amorphous InGaZnO4 (cooled at 270 K/ps), In atom (bonded to 4 O at 2.02 to 2.08 Å), defect-free, quenched sample 7
functional: r2SCAN
remark: such values missed their lab check, which had only other elements; a learned potential made the glass
¹¹⁵In quadrupolar coupling constant C_Q: 213 MHz
asymmetry parameter of the nuclear quadrupole interaction: 0.77

amorphous 4:1:1 indium-gallium-zinc oxide, In atom (neighbours O at 2.06, 2.10, 2.12, 2.21 and 2.21 Å; nearest metal Ga at 3.12 Å; 2.29 Å from the defect) at an O vacancy (charge +2; the missing O was bonded to 2 In and 2 Ga; nearest metals Ga at 2.2 Å, In at 2.3 Å, In at 2.5 Å, Ga at 2.8 Å and Zn at 3.3 Å)
functional: HSE06 on r2SCAN geometries
remark: such values missed their lab check, which had only other elements; a learned potential made the glass; includes a lasting rearrangement of the glass
¹¹⁵In quadrupolar coupling constant C_Q: -234 MHz
asymmetry parameter of the nuclear quadrupole interaction: 0.81